Computed values

Formula	Symmetry	System	Method	Remark	Result
HfCo₂Ge₂	Fmmm, orthorhombic	-	PBEsol	doubtful: it relaxed to a cell whose proportions differ from the given one's by over 8%	N(E) within ~0.4 eV of EF 0.676 states/eV per atom
Al₁₂Mo₂TiTa	I4/mmm, tetragonal	neutral Ta(Mo), supercell size: 32 atoms	rev-vdW-DF2	-	N(E) within ~0.4 eV of EF 0.300 states/eV per atom
C1b MnNiSb	-	Pt(Ni), site fraction 1/8	PBEsol	-	N(E) within ~0.4 eV of EF 0.304 states/eV per atom; spin polarization near EF 64.64 %; net spin magnetisation per cell 32 μ_B; max. atomic spin moment ms 3.650 μ_B
tetragonal yttrium dicarbide	-	Br(C), site fraction 1/16	r²SCAN-L	-	N(E) within ~0.4 eV of EF 0.260 states/eV per atom
ZnRh₃La₂Ge₄	P4̄m2, tetragonal	neutral Va(Ge) (site 3 of 3), supercell size: 30 atoms	optB88-vdW	-	N(E) within ~0.4 eV of EF 0.612 states/eV per atom
ScBaP₂O₈	P3̄m1, trigonal	-	LDA	-	N(E) within ~0.4 eV of EF 0.661 states/eV per atom
In₃Te₂SeS	P1̄, triclinic	-	PBEsol	-	N(E) within ~0.4 eV of EF 0.245 states/eV per atom
Al₄InLa₅	P4/mmm, tetragonal	-	r2SCAN	-	N(E) within ~0.4 eV of EF 0.464 states/eV per atom
W₃Nb	P4₂/mmc, tetragonal	-	HSE12s	-	N(E) within ~0.4 eV of EF 0.533 states/eV per atom
Ta4InC3	P63/mmc	-	WC	-	N(E) within ~0.4 eV of EF 0.276 states/eV per atom
Co₅Se₈	I4̄m2, tetragonal	-	PBEsol	-	N(E) within ~0.4 eV of EF 0.668 states/eV per atom
BiCu₄P₁₀	R3m, rhombohedral	neutral Bi(Cu) (3-fold site), supercell size: 30 atoms	HSE06	-	N(E) within ~0.4 eV of EF 0.184 states/eV per atom
Zn₇NiY₂	P4̄m2, tetragonal	neutral Va(Zn) (site 4 of 5), supercell size: 30 atoms	HSE06	-	N(E) within ~0.4 eV of EF 0.476 states/eV per atom
Ti₈N₄O	P4̄m2, tetragonal	-	LDA	-	N(E) within ~0.4 eV of EF 0.615 states/eV per atom
Au₂Nb₃	I4/mmm, tetragonal	-	r²SCAN+SOC	-	N(E) within ~0.4 eV of EF 0.631 states/eV per atom
AuPt₃	Cmmm, orthorhombic	Zn(Au), site fraction 1/8	r2SCAN	-	N(E) within ~0.4 eV of EF 1.020 states/eV per atom
NiAs-type aluminum monophosphide	P6₃/mmc, hexagonal	-	HSE06	-	N(E) within ~0.4 eV of EF 0.122 states/eV per atom
Ti₄Si₃Ge	P2/m, monoclinic	As(Si) (site 1 of 3), 8.33% As-doped	r2SCAN	-	N(E) within ~0.4 eV of EF 0.536 states/eV per atom
SnAu₅Y₆	Cmmm, orthorhombic	-	HISS	-	N(E) within ~0.4 eV of EF 0.447 states/eV per atom
Y3Ag2Al	P-3m1	-	MS-B86bl	-	N(E) within ~0.4 eV of EF 0.723 states/eV per atom
Au₄MgBa₂Si₃	P4̄m2, tetragonal	Al(Si) (4-fold site), site fraction 1/12	PBEsol	-	N(E) within ~0.4 eV of EF 0.436 states/eV per atom
NiRhTi₂Sb₂	R3m, rhombohedral	neutral Va(Ni), supercell size: 24 atoms	optB88-vdW	-	N(E) within ~0.4 eV of EF 0.619 states/eV per atom
NbSc₁₉Ge₁₂	P312, trigonal	-	r²SCAN+SOC	doubtful: the average over energy may be far from the value at the Fermi level itself, and can even change the other way	N(E) within ~0.4 eV of EF 0.615 states/eV per atom
Pd₃ScMg₂	P4/mmm, tetragonal	neutral Va(Mg), supercell size: 48 atoms	MS-PBEl	-	N(E) within ~0.4 eV of EF 0.428 states/eV per atom
Au₂Pd₉Mn	P4/mmm, tetragonal	Pt(Au), site fraction 1/8	SCAN+rVV10	-	N(E) within ~0.4 eV of EF 0.975 states/eV per atom; spin polarization near EF -17.82 %; net spin magnetisation per cell 27.39 μ_B; max. atomic spin moment ms 4.150 μ_B
B2 nickel monoaluminide	-	Be(Ni), site fraction 1/16	HSE06	-	N(E) within ~0.4 eV of EF 0.283 states/eV per atom
AlCoSi	F4̄3m, cubic	Ga(Co), site fraction 1/8	LDA	-	N(E) within ~0.4 eV of EF 0.520 states/eV per atom
CuNi₂Ti	P4/mmm, tetragonal	neutral Cu(Ni), supercell size: 32 atoms	AM05	-	N(E) within ~0.4 eV of EF 0.592 states/eV per atom
Al₆AgNiRu₂	Amm2, orthorhombic	neutral Va(Ru) (next to 9 Al, 1 Ni and 4 Ru), supercell size: 30 atoms	HSE06	-	N(E) within ~0.4 eV of EF 0.202 states/eV per atom
La₆Ge₂AsTe₃	P1̄, triclinic	neutral Va(La) (next to 2 As, 1 Ge and 3 Te), supercell size: 36 atoms	HSE12s	doubtful: the average over energy may be far from the value at the Fermi level itself, and can even change the other way	N(E) within ~0.4 eV of EF 0.199 states/eV per atom
Hf4FeGa	P4/mcc	Al substituting for Ga, 1 in 4	r²SCAN+rVV10	-	N(E) within ~0.4 eV of EF 0.956 states/eV per atom
InPdRhY	F4̄3m, cubic	Au(Rh), site fraction 1/8	PBEsol	-	N(E) within ~0.4 eV of EF 0.600 states/eV per atom